crystal & space group & case & functional & ionization potential [eV] \\
\hline
hexagonal ZnKP (11-20) & #194 & 6.1 Å thick & DFT-HSE06 & 4.33 \\
Ag3PTe4 & Pmn21 & (100) surface, 17.3 Å film & SOGGA & 4.51 \\
trigonal InGeS3 & #162 & nanosheet, number of layers: 1 & r2SCAN+D3(BJ) & 6.59 \\
Ra2PdO3 & Immm & (001) surface, 20.2 Å film & DFT-HSE06 & 2.85 \\